Calculations on YNiZnSi2 (I-4m2) with DFT-PBEsol yield a lowest zone-centre optic mode frequency (negative when imaginary) of 118.5 cm-1.
With PET-MAD-S 1.6 (machine-learned potential), we obtain for HfGa5 (Cmmm) (on the lattice of HfAl5) a lowest zone-centre optic mode frequency (negative when imaginary) of 52.08 cm-1.
With DFT-HSE06, we obtain for Sr2PdCuAs2 (P-6m2) a lowest zone-centre optic mode frequency (negative when imaginary) of 69.03 cm-1.
Calculations on Y4PAsBi2 (P2/m) (at the lattice parameters of Sc4PAsBi2) with DFT-PBEsol yield a lowest zone-centre optic mode frequency (negative when imaginary) of 67.14 cm-1.
Calculations on BaCoAsO6 (P312) (at the lattice parameters of BaRhAsO6) with SOGGA yield a lowest zone-centre optic mode frequency (negative when imaginary) of 82.61 cm-1.
Calculations on Rh3AsP (I212121) (+2.4% equibiaxial strain in (100)) with PET-OMat-S (machine-learned potential) yield a lowest zone-centre optic mode frequency (negative when imaginary) of -58.15 cm-1.
Calculations on CoSi (Pnma) with DFT-HSE06 yield a lowest zone-centre optic mode frequency (negative when imaginary) of 138.9 cm-1.
With SevenNet-l3i5 (machine-learned potential), we obtain for Ba2CdCaSe4 (P2/m) a lowest zone-centre optic mode frequency (negative when imaginary) of 33.09 cm-1.